Calculated properties

According to AM05, a nanosheet of GaGe2SbS5 (in the unit cell of ScGe2SbS5) (remark: doubtful) has a CBM depth below vacuum of 4.6 eV.
At the GGA-PBE level, a nanosheet of PbBr2 (lead bromide) shows a CBM depth below vacuum of 4.3 eV.
According to GGA-PBE, a nanosheet of As2STe2 (remark: doubtful) has a CBM depth below vacuum of 5.2 eV.
According to HSE06@PBE, a nanosheet of BiSbSeTe2 (uniaxial Δa/a0 = +1.5%, with a the shortest lattice vector) has a CBM depth below vacuum of 4.3 eV.
According to rVV10, a nanosheet of MoWO6 (under an in-plane biaxial strain of -1%) (remark: doubtful) has a CBM depth below vacuum of 7.7 eV.
At the r²SCAN level, a sheet of Mo2SSe3 (+1.5% biaxial strain in its plane) (remark: doubtful) shows a CBM depth below vacuum of 4.5 eV.
At the rSCAN level, a nanosheet of Ge2S3Se (in the unit cell of Sn2S3Se) (remark: doubtful) shows a CBM depth below vacuum of 6.0 eV.
At the AM05 level, a nanosheet of PbSnSSe (remark: doubtful) shows a CBM depth below vacuum of 2.8 eV.
According to r²SCAN, a nanosheet of WTe2 (tungsten ditelluride) (under an in-plane biaxial strain of -1%) has a CBM depth below vacuum of 3.6 eV.
At the HSE06 level, a nanosheet of W2S3Se (in the unit cell of Re2S3Se) (remark: doubtful) shows a CBM depth below vacuum of 3.7 eV.
According to LDA, a nanosheet of HSnPS3 has a CBM depth below vacuum of 3.9 eV.
At the GGA-PBE level, a nanosheet of PtSnTe4 shows a CBM depth below vacuum of 4.8 eV.
At the GGA-PBEsol level, a nanosheet of SnBaO2 (in the unit cell of PbSnO2) (remark: doubtful) shows a CBM depth below vacuum of 3.4 eV.
At the SCAN level, a nanosheet of PtS2 (platinum disulfide) shows a CBM depth below vacuum of 4.5 eV.
At the HSEsol level, a nanosheet of As4Se4BrClI2 (remark: doubtful: the k-points may have missed a band edge, or a crossing of bands) shows a CBM depth below vacuum of 4.0 eV.
According to GGA-PBE, a nanosheet of LaOBiS2 (under an in-plane biaxial strain of +2%) has a CBM depth below vacuum of 4.4 eV.
According to LDA, a nanosheet of MoO3 (molybdenum trioxide) has a CBM depth below vacuum of 7.1 eV.
According to HSEsol, a nanosheet of BN (boron nitride) (uniaxial Δa/a0 = +2.4%, with a the shortest lattice vector) has a CBM depth below vacuum of 0.9 eV.
According to revPBE, a sheet of InGaS2 (remark: doubtful) has a CBM depth below vacuum of 4.2 eV.
According to r2SCAN+rVV10, a nanosheet of Mo2SeS3 (remark: doubtful) has a CBM depth below vacuum of 3.8 eV.
At the LDA level, a sheet of GaSbSTe2 (remark: doubtful) shows a CBM depth below vacuum of 5.6 eV.
According to GGA-PBE, a sheet of MgI2 has a CBM depth below vacuum of 2.6 eV.
According to LDA, a sheet of Hf2S3Se has a CBM depth below vacuum of 5.4 eV.
At the rVV10 level, a nanosheet of Nb2InScS4Se4 (under an in-plane biaxial strain of +2%) (remark: doubtful) shows a CBM depth below vacuum of 5.6 eV.